According to rev-vdW-DF2//r2SCAN+rVV10, initially bare Si(111), with adatoms and rest atoms (2×2), after adsorbing 1.3 H per nm² (1.53 nm² cell) (remark: r2SCAN+rVV10 missed its lab check on level shifts) has an E_vac(modified) − E_vac(unmodified), each relative to the potential deep in the slab of -0.06 eV.